First-principles data

Within DFT (r2SCAN), Sn diffusion along the Σ9 (221)[1-10] symmetric tilt grain boundary in fcc Rh (remark: this method missed its lab check) is found to have a segregation energy referenced to the solute's lowest-energy site in bulk Rh (negative values favor segregation) of -0.25 eV.